{"formula": "GaSeS", "sg": "P-1", "xc": "rVV10", "mean atomic volume [Å³ per atom]": 23.9}
{"formula": "Pd2In3", "sg": "P-3m1", "xc": "MACE-MPA-0 (machine-learned potential)", "mean atomic volume [Å³ per atom]": 20.6}
{"formula": "gallium(III) telluride", "sg": "I4_1md", "case": "lattice fixed to that of Al2Te3", "xc": "GGA-PBEsol", "mean nearest-neighbour distance [angstrom]": 2.599, "average Ga-site bond length (4 nearest neighbors) [angstrom]": 2.639}
{"formula": "HfNb4CN4", "sg": "R3m", "xc": "MACE-MPA-0 (machine-learned potential)", "formation energy from the elements [eV/atom]": -1.06}
{"formula": "MnCuGa2", "sg": "P4/mmm", "xc": "GGA-PBEsol", "formation energy from the elements [eV/atom]": -0.10}
{"formula": "NaScW2O8", "sg": "P-3m1", "xc": "HSE", "calculated density [g/cc]": 4.874, "mean nearest-neighbour distance [angstrom]": 1.864, "lattice parameter along the a axis [angstrom]": 5.811, "lattice constant c [angstrom]": 6.567, "average Sc-site bond length (6 nearest neighbors) [angstrom]": 2.091, "experiment": "NaScW2O8 (P2/c): density 6.34 g/cm³ (single crystal)"}
{"formula": "Ag6BiSbS4Se4", "sg": "P1", "xc": "r²SCAN", "mean atomic volume [Å³ per atom]": 26.1}
{"formula": "Zr2Pd2InBi", "sg": "I-42d", "xc": "WC", "remark": "doubtful: it includes the strain energy of another functional's geometry", "formation energy from the elements [eV/atom]": -0.65}